## hexagonal W2SeS3 in P63/mmc
r²SCAN+D4 results
lattice thermal conductivity in r2SCAN with dispersion forces at 300 K in the best direction: 75.6 W/(m K)

## orthorhombic CdPt3O6 (cadmium platinum oxide) in Cmmm
r²SCAN results
volume: 11.7 Å³ per atom

## orthorhombic LaGaN2 (lanthanum gallium nitride) in P212121
r²SCAN results
net moment: 0.00 μB per atom

## tetragonal Ti2Ta2O9 (titanium tantalum oxide) in I41/amd
HSE06 results
calculated band gap: 3.34 eV